First-principles data

Al4CaBaSe4Te4 in C222
functional: B1WC
remark: doubtful: it includes the strain energy of another functional's geometry
alloy formation enthalpy from the Cccm parent compounds BaAl2Se2Te2 and CaAl2Se2Te2: 0.540 meV atom⁻¹